* SiO₂ [P1], neutral H interstitial, supercell of 24 atoms: LDA total magnetization of the cell 1 μB, largest local spin magnetic moment μ_spin 0.355 μB
* Rb2MnF4 [Fmmm], Cu substituting for Mn, 1 in 4: optB88-vdW total magnetization of the cell 4.027 μB, largest local spin magnetic moment μ_spin 4.507 μB
* SnSi₄C₅ [I4̄m2], neutral C vacancy (site 1 of 3), supercell of 50 atoms: PBE total magnetization of the cell 2 μB, largest local spin magnetic moment μ_spin 0.115 μB
* La2CrAlO6 [R-3], neutral Al vacancy, 40-atom cell: WC total magnetization of the cell 9 μB, largest local spin magnetic moment μ_spin 2.533 μB
* NaRbH₂O₂ [Pm], neutral H vacancy (site 2 of 2), supercell of 48 atoms: r²SCAN total magnetization of the cell 1 μB, largest local spin magnetic moment μ_spin 0.754 μB
* Al₂Ga₂PAs₃ [P1], neutral Ga-on-As antisite (site 3 of 3), supercell of 32 atoms: PBE+D3 (remark: doubtful) total magnetization of the cell 0.098 μB
* MoSn3O8 [Cmmm], P substituting for O (site 1 of 3), 6.25% P: HSE06 total magnetization of the cell 1.053 μB, largest local spin magnetic moment μ_spin 0.359 μB
* Cd₂AgCCl [Pm], Ni incorporated on the Ag sublattice, 1 out of 6: PBE total magnetization of the cell 1 μB, largest local spin magnetic moment μ_spin 0.605 μB
* Zn₅CaO₆ [P3m1], neutral Zn vacancy (site 3 of 5), supercell of 36 atoms: r2SCAN+D3(BJ)-ATM (remark: doubtful: the moment doesn't fit the electron count, so bands are partly filled on this k-mesh) total magnetization of the cell 1.75 μB, largest local spin magnetic moment μ_spin 0.356 μB
* GaIn₄P₅ [Cm], Pb incorporated on the In sublattice (site 4 of 4), 1 out of 12: r2SCAN+rVV10 (remark: doubtful) total magnetization of the cell 0.475 μB, largest local spin magnetic moment μ_spin 0.070 μB
* Ga₂In₃As₃Sb₂ [Cm], neutral As-on-In antisite (next to 1 As and 3 Sb), supercell of 30 atoms: PBEsol (remark: doubtful) total magnetization of the cell 0.222 μB, largest local spin magnetic moment μ_spin 0.035 μB
* Mg2CdZnS4 [R3m], P substituting for S (next to 1 Mg and 3 Zn), 1 in 16: MS2 (remark: doubtful) total magnetization of the cell 1 μB, largest local spin magnetic moment μ_spin 0.292 μB
* Ti₂ZrHfO₈ [I4̄], neutral Ti vacancy (site 2 of 2), supercell of 24 atoms: PBEsol+U total magnetization of the cell 4 μB, largest local spin magnetic moment μ_spin 0.571 μB
* beta-Si₃N₄ [P6₃/m], Al incorporated on the Si sublattice, 1 out of 12: LDA (remark: doubtful: the moment doesn't fit the electron count, so bands are partly filled on this k-mesh) total magnetization of the cell 0.761 μB, largest local spin magnetic moment μ_spin 0.121 μB
* Al₄P₃N [P4̄3m], Ge incorporated on the P sublattice, 1 out of 12: mBJ (remark: doubtful) total magnetization of the cell 1 μB
* AlGaN₂ [P3m1], neutral N vacancy (site 4 of 6), supercell of 48 atoms: PBEsol (remark: doubtful) total magnetization of the cell 0.188 μB, largest local spin magnetic moment μ_spin 0.026 μB
* HfSi₅N₈ [I4̄], neutral N self-interstitial, supercell of 28 atoms: r²SCAN total magnetization of the cell 1 μB, largest local spin magnetic moment μ_spin 0.293 μB
* GaIn₃Se₃S [P3m1], Zn incorporated on the Ga sublattice, 1 out of 4: PBE+D3(BJ) (remark: doubtful: the moment doesn't fit the electron count, so bands are partly filled on this k-mesh) total magnetization of the cell 0.555 μB, largest local spin magnetic moment μ_spin 0.029 μB
* Cr₂MnO₄ [I4₁md], neutral Cr-on-Mn antisite, supercell of 28 atoms: LDA total magnetization of the cell 1 μB, largest local spin magnetic moment μ_spin 4.268 μB
* cubic ZrCaO₃, Nb incorporated on the Zr sublattice, doped with 12.5% niobium: AM05 (remark: doubtful) total magnetization of the cell 0.333 μB, largest local spin magnetic moment μ_spin 0.094 μB
* berndtite (SnS₂) [P3̄m1], N incorporated on the S sublattice, +1.6% (0001) epitaxial strain, dopant fraction 1/18: r2SCAN+rVV10 total magnetization of the cell 1 μB, largest local spin magnetic moment μ_spin 0.735 μB
* MgGeN₂ [P3m1], Fe incorporated on the Ge sublattice, (0001) biaxial strain ε∥ = +2% (ordered-cell indexing), 1 of 9 sublattice sites: PBEsol total magnetization of the cell 4.001 μB, largest local spin magnetic moment μ_spin 2.847 μB
* In₃GaN₄ [P3m1], C incorporated on the N sublattice (site 3 of 4), doped with 25% carbon: PBEsol (remark: doubtful) total magnetization of the cell 0.193 μB, largest local spin magnetic moment μ_spin 0.109 μB
* AgLiF₂ [P3m1], Ni incorporated on the Ag sublattice, 1 out of 9: PBE (remark: doubtful: the moment doesn't fit the electron count, so bands are partly filled on this k-mesh) total magnetization of the cell 1.518 μB, largest local spin magnetic moment μ_spin 1.385 μB